Simulation summary

Si(110):H, reaction GaCH3(g) + H* → GaH(CH3)* (insertion in a surface bond) at a surface Si atom, 1.25 nm² cell / r2SCAN+rVV10 / post-reaction bond distance R(Ga-Si) of the newly formed bond: 2.43 angstrom / post-reaction bond distance R(Ga-H) of the newly formed bond: 1.56 angstrom